Calculations on a surface Hf atom (bonded to 6 O, and to O of the adsorbate; 1.9 Å below the adsorbate-free surface's top heavy atom) beside reacted acetylacetone (enol) (split into C5H7O2 (on Hf) and H (on O)) on hydroxylated m-HfO$_2$($\bar{1}$11) termination (per nm²: 2.3 terminal OH, 2.3 μ-OH, 2.3 H$_2$O) (adsorbed at an areal density of 0.76/nm²) with r2SCAN ΔSCF on r2SCAN+rVV10 geometries (remark: its lab check passed, but had no case like this; other products may be lower; less sure for a transition metal in a compound) yield a core-level Hf 4f7/2 binding-energy shift (relative to the substrate's own line) of 0.29 eV, an initial-state part of the Hf 4f7/2 shift (relative to the substrate's own line) of 0.17 eV and a final-state (screening) part of the Hf 4f7/2 shift (relative to the substrate's own line) of 0.12 eV.